Simulation summary

## Th<sub>2</sub>SbN<sub>2</sub> (I4/mmm)
r2SCAN+rVV10 results
total magnetic moment per atom: 0.0 Bohr magnetons per atom

## SnHgAg<sub>2</sub>SeS<sub>3</sub> (Cm)
DFT (r2SCAN) results
total magnetic moment per atom: 0.0 Bohr magnetons per atom

## Sc4Pt3Ga (Im-3m)
DFT (r2SCAN) results
total magnetic moment per atom: 0.0 Bohr magnetons per atom

## Mn<sub>2</sub>CuO<sub>6</sub> (P-31m)
DFT (r2SCAN) results
total magnetic moment per atom: 0.3 Bohr magnetons per atom

## RhCu2Ga7 (P4/mnc)
DFT (r2SCAN) results
total magnetic moment per atom: 0.0 Bohr magnetons per atom

## Cu<sub>5</sub>SrP<sub>3</sub> (Cmcm)
DFT (r2SCAN) results
total magnetic moment per atom: 0.0 Bohr magnetons per atom

## Bi<sub>2</sub>Sr<sub>2</sub>O<sub>5</sub> (P2<sub>1</sub>/m)
DFT (r2SCAN) results
total magnetic moment per atom: 0.0 Bohr magnetons per atom

## CuZnMoO5 (C2/m)
r2SCAN+U results
total magnetic moment per atom: 0.0 Bohr magnetons per atom

## NiVTe2 (Pmna)
DFT (r2SCAN) results
total magnetic moment per atom: 0.0 Bohr magnetons per atom

## C15 Ni<sub>2</sub>Yb
DFT (r2SCAN) results
total magnetic moment per atom: 0.2 Bohr magnetons per atom

## VMnS<sub>3</sub> (P2<sub>1</sub>/m)
DFT (r2SCAN) results
total magnetic moment per atom: 0.0 Bohr magnetons per atom

## Bi<sub>2</sub>TeSe<sub>5</sub> (P2<sub>1</sub>/m)
r2SCAN+D4 results
total magnetic moment per atom: 0.0 Bohr magnetons per atom

## BaZnSi (P63/mmc)
optB86b-vdW results
total magnetic moment per atom: 0.0 Bohr magnetons per atom

## AgNaO (I4/mmm)
r2SCAN+rVV10 results
total magnetic moment per atom: 0.0 Bohr magnetons per atom

## PdMnDy<sub>2</sub>O<sub>6</sub> (P2<sub>1</sub>/c)
r2SCAN+U results
remark: 4f moments left out
total magnetic moment per atom: 0.0 Bohr magnetons per atom

## SnCu<sub>2</sub>Tl<sub>2</sub>S<sub>4</sub> (Ibam)
r2SCAN+rVV10 results
total magnetic moment per atom: 0.0 Bohr magnetons per atom

## CdK<sub>2</sub>GeS<sub>4</sub> (I-42m)
r2SCAN+rVV10 results
total magnetic moment per atom: 0.0 Bohr magnetons per atom

## ZnLaCsTe<sub>3</sub> (Cmcm)
DFT (r2SCAN) results
total magnetic moment per atom: 0.0 Bohr magnetons per atom

## Bi<sub>10</sub>Se<sub>3</sub> (R-3m)
rev-vdW-DF2 results
total magnetic moment per atom: 0.0 Bohr magnetons per atom

## La<sub>5</sub>CS<sub>4</sub> (I4/m)
DFT (r2SCAN) results
total magnetic moment per atom: 0.0 Bohr magnetons per atom

## Mo<sub>2</sub>VO<sub>6</sub> (P4<sub>2</sub>/mnm)
r2SCAN+rVV10 results
total magnetic moment per atom: 0.0 Bohr magnetons per atom

## SnTi<sub>3</sub>O<sub>8</sub> (P2/m)
r2SCANh results
total magnetic moment per atom: 0.0 Bohr magnetons per atom

## BiIn3S6 (P21/m)
r2SCAN+rVV10 results
total magnetic moment per atom: 0.0 Bohr magnetons per atom

## η-MgZn2 (P63/mmc)
r2SCAN+rVV10 results
total magnetic moment per atom: 0.0 Bohr magnetons per atom